{"formula": "α-Al2O3", "sg": "R-3c", "case": "Na on Al's site, charge +1, spin 3/2, about C3 symmetry, nucleus: Al with 6 O at 1.85 to 1.97 Å, 2.92 Å from the atom with the most spin, mean of 3 alike", "xc": "HSE", "remark": "the ground state is unsure; the isotropic part lacks core polarization", "²⁷Al isotropic hyperfine coupling constant [MHz]": -2.41, "b(²⁷Al) = (A∥ − A_iso)/2 [MHz]": 0.27}
{"formula": "wurtzite AlN", "sg": "P63mc", "case": "Na on Al's site, charge +1, spin 3/2, about C3v symmetry, nucleus: Al with 4 N at 1.86 to 1.90 Å, 3.22 Å from the atom with the most spin, mean of 3 alike", "xc": "HSE", "remark": "the isotropic part lacks core polarization", "²⁷Al isotropic hyperfine coupling constant [MHz]": -3.72, "b(²⁷Al) = (A∥ − A_iso)/2 [MHz]": 0.21}